Computed values

Formula  Space group  System  Functional  Remark  Result  measured
Sc₂GaN₃  P-3m1  (10-10) surface, thickness t = 10.9 Å  DFT (PBE)  -  ionization potential 4.3 eV  -
B₂NP  R3m  (11-20) surface, thickness t = 4.4 Å  DFT (PBEsol)  -  workfunction 5.5 eV  -
Zr₂Al  I4/mcm  neutral V_Al center, -0.8% biaxial strain in the (001) plane, 24-atom supercell  DFT (PBE)  -  DOS within ~0.4 eV of EF 1.045 states/eV per atom  -
In6PAs5  P3m1  -  r2SCAN meta-GGA  -  length of lattice vector a 4.296 Å; c-axis length 21.03 Å  -
NiFe  C2  (100) surface, 6.0 Å film  DFT (PBEsol)  doubtful  spin polarization around the Fermi energy -58.71 %  -
lithium aluminum disulfide  R3m  Sn_Al center, 1 of 7 replaced  DFT (PBEsol)  -  computed maximum gap around the Fermi energy 1.067 eV; computed occupied-unoccupied gap 0.046 eV  -
PtAgCu₃  R3m  -  DFT (PBE)  -  length of lattice vector a 2.735 Å; c-axis length 32.52 Å; volumetric mass density 11.68 g/cm3; ⟨dNN⟩ 2.602 Å; minimum nearest-neighbour distance 2.535 Å  -
FeSe  P4/nmm  Cl substituting for Se, 25% Cl  rev-vdW-DF2  doubtful: the cells may be in different spin or electronic states, so their differences needn't come from the stated change  length of lattice vector a 3.521 Å; c-axis length 5.776 Å; mean distance between the dopant and its 4 nearest neighbours 2.410 Å; ΔV_atom/V_atom -1.350 %  -
ordered Cd₀.₅Zn₀.₅Se  R3m  (11-20) surface, thickness t = 6.3 Å  DFT (PBE)  -  ionization potential 5.7 eV  -
nickel monohydride  Fm-3m  (001) surface, thickness t = 5.6 Å  DFT (PBE)  -  height difference between the highest and lowest nuclei in the film 4.031 Å; minimum nearest-neighbour distance 1.782 Å  -
Al2B3N5  R3m  -  DFT-LDA  -  computed maximum gap around the Fermi energy 2.728 eV; computed occupied-unoccupied gap 2.728 eV  -
W2SSe3  C2/m  sheet, 2 layers  DFT-LDA  -  electron affinity 4.2 eV  -
rutile iridium(IV) oxide  -  (100) surface, thickness t = 9.1 Å  SevenNet-l3i5 (machine-learned potential)  -  surface energy γ 1.7 J/m²  -
Si₃C  -  (11-20)-oriented film, thickness ≈ 8 Å, Sn substituted for the outermost Si  DFT (PBEsol)  -  ⟨dNN⟩ 2.019 Å; thickness between the outermost atoms 8.701 Å; separation between a replacement atom and the closest atom in the rest of the thin film 2.655 Å  -
zinc-blende Si₀.₅Ge₀.₅  F-43m  -  AM05  -  computed bandgap 0.6 eV  Si0.5Ge0.5 (alloy, amorphous): optical gap = 1.45 eV (film, hydrogenated a-Si,Ge:H, about 50 at.% Ge, glow discharge, Tauc plot)
WGeSi  I4mm  (100) surface, thickness t = 8.1 Å  optB86b-vdW  doubtful: it includes the strain energy of another functional's geometry  surface energy γ 2.5 J/m²  -
In2GaAl3P6  Cm  neutral P vacancy (site 4 of 4), 36-atom cell, from the pure elements  PET-OMat-S (machine-learned potential)  -  energy of formation 2.4 eV  -
CdSn5O6  Pmm2  sheet, 1 layer  DFT-LDA  doubtful  ionization potential 4.8 eV  -
Hg₂PBr  R3m  (11-20) surface, thickness t = 8.7 Å  PET-OMat-S (machine-learned potential)  -  surface energy γ 0.0 J/m²  -
MoSSe  P-6m2  neutral V_Mo center (next to 6 S), supercell of 24 atoms  PBE+D3(BJ)  -  average outward relaxation of the first-neighbor shell around the defect 0.015 Å; maximum host-atom displacement 0.045 Å  -
ordered Sn₀.₅Si₀.₅O₂  Cmmm  (010) surface, thickness t = 6.4 Å  HSE06@PBE  -  ionization potential 8.9 eV  -
H₄NBr phase IV  -  (110) surface, thickness t = 11.2 Å  DFT (PBEsol)  -  surface energy γ 0.2 J/m²  -
In4AsP3  P-43m  -  DFT (PBE)  -  length of lattice vector a 6.013 Å  -
LiHg₃  P6₃/mmc  (0001) surface, thickness t = 9.6 Å  MACE-MPA-0 (machine-learned potential)  -  surface energy γ 0.3 J/m²  -
rubidium bromide  Pm-3m  (110) surface, thickness t = 11.2 Å  HSE06@PBE  -  ionization potential 6.0 eV  -
Ge7C  P3m1  (11-20) surface, 5.7 Å film  DFT (PBEsol)  -  surface energy γ 0.6 J/m²  -
beta-Si3N4  P63/m  (0001) surface, 7.3 Å film  HSE06 hybrid DFT  -  ionization potential 6.6 eV  -
Ga6Te2SeS3  -  sheet  r2SCAN meta-GGA  -  computed bandgap 1.9 eV  -
KNa₂SbS₄  I-42m  -  SevenNet-l3i5 (machine-learned potential)  -  frequency of the highest optical mode at Γ in the computed cell 366.7 cm^-1  -
ScAl3O6  R3  neutral Al vacancy (site 2 of 3), 40-atom cell  DFT (PBEsol)  -  average outward relaxation of the first-neighbor shell around the defect 0.199 Å; maximum host-atom displacement 0.265 Å  -
C14 zirconium dialuminide  P6₃/mmc  (10-10) surface, thickness t = 4.6 Å  MS2  doubtful: it includes the strain energy of another functional's geometry  surface energy γ 1.8 J/m²  -
orthorhombic dicobalt silicide  -  -  DFT-LDA  -  total magnetic moment per atom 0.2 μB per atom  -